## monoclinic O8Sn3Zn2 (space group C2/m)
PBE+D3(BJ) results
theoretical band gap: 1.17 eV

## monoclinic Cl8HfZr (space group P2)
PET-MAD-S 1.6+D3(BJ) (machine-learned potential) results
mean atomic volume: 27.3 Å³/atom

## trigonal AlInSb2 (space group P3m1)
HSE06@PBE results
theoretical band gap: 1.09 eV

## tetragonal La2MnSb4 (space group P-4m2), applied [100]–[001] shear of +5.4%
PBEsol results
total magnetic moment per atom: 0.00 μB/atom